First-principles data

Crystal & Symmetry & Theory & Result \\
\hline
HfZr3Mn8 & R3m & r2SCAN & elastic constant (C11) 185 GPa; elastic constant (C12) 24.9 GPa; elastic constant (C13) 22.4 GPa; elastic constant (C33) 187 GPa; elastic constant (C44) 75.8 GPa; elastic constant (C14) -5.0 GPa \\
Cu₃Ga₄Y₂Zn & P-4m2 & r2SCAN & width of hyperbolic range 0.00 eV; mean interband ε2 from 800 to 2500 nm 27 \\